Calculated properties

HgZn5Te6(0 1 0) surface (Cm), 6.5 Å film by HSE06@PBE -> calculated direct gap Eg,dir 2.347 eV
Li3NbTe3S (R3m) by GGA-PBE -> speed of sound (longitudinal, polycrystalline) 2.311 km/s, polycrystalline shear wave velocity 1.323 km/s, Debye temperature from elastic constants 135.3 K
NbMoS4 (C2/m) by LDA (remark: doubtful: it includes the strain energy of another functional's geometry) -> E_f -1.13 eV per atom
Li2PbGeS4 (I-42m), (100) surface, 9.7 Å film by GGA-PBEsol -> CBM depth below vacuum 4.25 eV
MgZn3Sn2Si2O12 (R3) by MACE-MPA-0+D3(BJ) (machine-learned potential) -> G_VRH 46.58 GPa, VRH Young's modulus 126.8 GPa, elastic modulus C11 311.7 GPa, elastic modulus C12 136.6 GPa, elastic modulus C13 71.98 GPa, elastic modulus C33 222.2 GPa
VN(11-20) surface (P63/mmc), 4.1 Å film by GGA-PBE -> electron work function 3.90 eV; vs experiment: VN (Fm-3m): work function 2.75 eV (thermionic emission)
FeCo3 (P-6m2), Pt substituting for Fe, 1 in 9 by MACE-MPA-0 (machine-learned potential) -> ΔE_sub -0.51 eV
Ti4N4Cl3Br (Fmm2), sheet, 2 layers by vdW-DF2 -> cleavage energy Ecl 0.30 J m⁻²
Sb2S3 (C2/m), nanosheet, 3 layers by PBE+D3(BJ) -> E_vac − E_VBM 5.76 eV
GaAlPSb (P3m1) by PET-OMat-S (machine-learned potential) -> average volume per atom 25.5 Å^3/atom
θ-Al2O3(1 0 0) surface (C2/m), 17.2 Å film by GGA-PBEsol -> E_surf 0.76 J m⁻²; vs experiment: Al2O3 (phase not stated): mean surface energy 0.905 J/m² (face)
NbWSe4 (C2/m) by PBE+D3(BJ) -> E_f -0.70 eV per atom
ordered Cd0.8Zn0.2Te(1 0 0) surface (Imm2), 9.2 Å film by GGA-PBEsol -> E_vac − E_VBM 5.30 eV
B27 TiSi(0 1 0) surface, 9.1 Å film by WC -> DOS(EF) 0.445 states/eV per atom
rhombohedral Sb2Se3, Se_i (q = 0) defect, 35-atom cell by PBE+D3(BJ) -> calculated electronic gap between occupied and empty levels 0.068 eV
SnGeSi4(0 1 0) surface (Imm2), 8.0 Å film, hydrogen-capped by HSE06@PBE -> CBM depth below vacuum 3.30 eV
Zr2TaWC4 (P-1) by GGA-PBEsol -> average volume per atom 11.5 Å^3/atom
PbTiCl6 (R3), nanosheet, 1 layer by PET-MAD-S 1.6+D3(BJ) (machine-learned potential) -> E_f -1.64 eV per atom
ordered Sb2Se0.5Te2.5 (C2/m), nanosheet, 1 layer by r2SCAN+rVV10 -> CBM depth below vacuum 4.29 eV
Hf2ZrSe4Te2 (C2/m) by PBE+D3(BJ) -> a-axis lattice constant 14.33 Å, b-axis length 3.770 Å, cell length c 9.011 Å, volumetric mass density 7.239 g/cm3, mean nearest-neighbour (NN) spacing 2.708 Å, lattice parameter β (conventional cell) 106.1 degrees
RbAuSe (Cmcm), neutral Au vacancy, under +1.5% of biaxial strain in the (001) plane, 24-atom cell by LDA -> calculated maximum gap around the Fermi energy 1.702 eV, calculated electronic gap between occupied and empty levels 0.000 eV
3R-WS2 (R3m), sheet, 1 layer by LDA -> calculated direct gap Eg,dir 1.924 eV; vs experiment: bulk WS2 (3R, R3m): smallest direct gap 2.06 eV (77 K, A exciton transition energy, exciton binding not added)
Mg3MnTe4 (P-4m2), V_Te (q = 0) defect (next to 4 Mg), 32-atom cell by GGA-PBE -> average outward breathing displacement of the defect's nearest neighbours -0.290 Å, maximum host-atom displacement Δr_max 0.650 Å
Ba2TiSnO6 (Fm-3m) by PBEsol0 -> calculated VBM–CBM gap 5.30 eV